Computed values

In2PtPd (#225) was studied in r²SCAN, where its plasma frequency equals 7.82 eV, its rms Fermi velocity equals 11.5 ×10⁵ m/s and its resistivity times mean free path equals 9.34 ×10⁻¹⁶ Ω m².
InRh3Mg2 (#65) was studied in r²SCAN, where its quadrupole coupling size (In) equals 58.9 MHz and its highest NQR line (In) equals 9.31 MHz.
CuC10N2H6I4Cl2 (#2) was studied in r2SCAN+rVV10 shifted to the HSE06 gap, where its refractive index at long wavelengths equals 1.91, its electronic permittivity equals 3.65, its refractive index at 589 nm equals 1.97, its birefringence at long wavelengths equals 0.423, its birefringence at 589 nm equals 0.469 and its Abbe number equals 18.
Within r2SCAN + spin-orbit coupling, Ru(CO)3(BF4)2·3H2O (#148) is found to have a r2SCAN gap with the coupling of 4.87 eV.